Computed values

With r²SCAN+rVV10, we obtain for RbInBr₂ (P4/mmm) a formation energy of -1.32 eV/atom.

With r²SCAN+rVV10, we obtain for V3Te4Se2 (C2/m) a formation energy of -0.59 eV/atom.

With r2SCAN, we obtain for Ir₃Pt (R3̄m) a formation energy of 0.04 eV/atom.

With r2SCAN, we obtain for Nb14RhPt (Cmmm) a formation energy of -0.18 eV/atom.

Calculations on Eu₈In₃ (P1̄) with r2SCAN yield a formation energy of -0.40 eV/atom.

Calculations on C₁₆H₈Cl₂N₂O₂S₂ (P1̄) with r²SCAN+rVV10 yield a formation energy of -0.12 eV/atom.

Calculations on AgAuTeSe₃ (P2₁/m) with r²SCAN+rVV10 yield a formation energy of -0.07 eV/atom.

Calculations on Ru₅Si₃ (Cm) with r2SCAN yield a formation energy of -0.42 eV/atom.